Computed values

## Ni-Cu-Al compound Ni2CuAl (I4/mmm, No. 139), biaxial ε∥ = +0.5%, (001) plane
rev-vdW-DF2 results
calculated band gap: 0.00 eV

## Mg-Ir-Rh-Cu compound Mg6IrRh2Cu3 (C2/m, No. 12)
BLYP results
calculated band gap: 0.00 eV

## hafnium tin sulfide (HfSnS4) (P-3m1, No. 164), biaxial ε∥ = +1.5%, (0001) plane
rev-vdW-DF2 results
calculated band gap: 0.85 eV

## barium calcium sulfide (BaCa2S3) (Immm, No. 71)
hybrid DFT (HSE06) results
calculated band gap: 2.74 eV

## Y-Co-Ni-In compound Y2CoNiIn4 (Amm2, No. 38)
SOGGA11 results
calculated band gap: 0.00 eV

## C1 N3 Ti1 W3 (P4mm, No. 99), using the Hf3TiCN3 cell parameters
DFT-LDA results
calculated band gap: 0.00 eV

## Be1 Cd4 Se3 Te2 (Imm2, No. 44), at 3 gigapascals
mTASK results
calculated band gap: 2.08 eV

## ordered KMgAs0.5P0.5 (P21/m, No. 11), (2+2) SL
WC results
calculated band gap: 1.39 eV

## CuSc4AlTe8 (P-42m), on the lattice of CuIn4AlTe8
r2SCAN+rVV10+SOC results
calculated band gap: 1.01 eV

## NbRhCo2Ni2 (Imm2)
HISS results
calculated band gap: 0.00 eV

## ordered NaCl0.75Br0.25 (Pm-3m, No. 221)
r2SCAN-L results
calculated band gap: 5.50 eV

## H1 K1 Se1 (R3m, No. 160)
r2SCANh results
calculated band gap: 3.89 eV